According to r2SCAN, CdBe4SSe4 in I-4m2 (remark: without LO-TO splitting) has a highest zone-center phonon of 589 cm⁻¹.
According to r2SCAN, BaSrBiSbO6 in Cm (remark: without LO-TO splitting) has a highest zone-center phonon of 678 cm⁻¹.
At the PBEsol level, Zn2PbSiN4 in Pm (remark: without LO-TO splitting) shows a highest zone-center phonon of 864 cm⁻¹.
According to PET-MAD-S 1.6 (machine-learned potential), ZnLa2 in Cmcm (at the lattice parameters of MgLa2) (remark: doubtful: it relaxed to a cell whose proportions differ from the given one's by over 8%; without LO-TO splitting) has a highest zone-center phonon of 108 cm⁻¹.
At the r2SCAN+D3(BJ) level, As4Se5 in P2_1/m (remark: without LO-TO splitting) shows a highest zone-center phonon of 256 cm⁻¹.
At the PBEsol level, TiS2 in P4_2/mnm (remark: without LO-TO splitting) shows a highest zone-center phonon of 402 cm⁻¹.
At the r2SCAN level, Mg5CdO6 in P2/m (remark: without LO-TO splitting) shows a highest zone-center phonon of 646 cm⁻¹.
At the r2SCAN level, HgCd3Se2Te2 in Cmm2 (remark: without LO-TO splitting) shows a highest zone-center phonon of 171 cm⁻¹.
At the PET-OMat-S (machine-learned potential) level, Cs2ZnGeTe4 in I-42m (on the lattice of Cs2ZnSnTe4) (remark: without LO-TO splitting) shows a highest zone-center phonon of 217 cm⁻¹.
At the PET-OMAD-S+D3(BJ) (machine-learned potential) level, TiSn2S3Se3 in P3m1 (remark: without LO-TO splitting) shows a highest zone-center phonon of 338 cm⁻¹.
At the PET-OMAD-S (machine-learned potential) level, Tl2AgBiCl6 in Fm-3m (remark: without LO-TO splitting) shows a highest zone-center phonon of 292 cm⁻¹.
According to optB88-vdW, VCu3 in Pm-3m (on the lattice of VIr3) (remark: without LO-TO splitting) has a highest zone-center phonon of 198 cm⁻¹.
According to rVV10, ordered ScSi0.5Ge0.5Te3 in R3 (remark: without LO-TO splitting) has a highest zone-center phonon of 384 cm⁻¹.
At the MACE-MPA-0 (machine-learned potential) level, AlNO4 in P2_1 (remark: without LO-TO splitting) shows a highest zone-center phonon of 990 cm⁻¹.
According to r2SCAN, ordered Ga0.4Al0.2In0.4Sb in R3m (remark: without LO-TO splitting) has a highest zone-center phonon of 319 cm⁻¹.
According to MACE-MPA-0 (machine-learned potential), AcCuTeO6 in P312 (remark: without LO-TO splitting) has a highest zone-center phonon of 646 cm⁻¹.
According to HSE06, NbNi3 in Pm-3n (remark: without LO-TO splitting) has a highest zone-center phonon of 377 cm⁻¹.
At the PET-MAD-S 1.6 (machine-learned potential) level, ordered Ge0.75Sn0.25S0.5Se0.5 in Cmmm (remark: without LO-TO splitting) shows a highest zone-center phonon of 210 cm⁻¹.
According to PBEsol, Na2LaBiTeS3 in Pm (uniaxially strained by +1% along [001]) (remark: without LO-TO splitting) has a highest zone-center phonon of 242 cm⁻¹.
According to PBEsol, VPd2Au in P4/mmm (uniaxially strained by +0.75% along [100]) (remark: without LO-TO splitting) has a highest zone-center phonon of 277 cm⁻¹.
According to WC, MnAlF5 in Immm ((100) plane strained biaxially by +2.4%) (remark: without LO-TO splitting) has a highest zone-center phonon of 739 cm⁻¹.
At the PBEsol level, Hf5In in P-62m (remark: without LO-TO splitting) shows a highest zone-center phonon of 158 cm⁻¹.
At the r2SCAN level, ordered ZnSn0.5Si0.5As2 in I-42m (under 0.5 GPa) (remark: without LO-TO splitting) shows a highest zone-center phonon of 411 cm⁻¹.
According to PBEsol, PtPdCd in C2/m (on the lattice of PtPdIn) (remark: without LO-TO splitting) has a highest zone-center phonon of 187 cm⁻¹.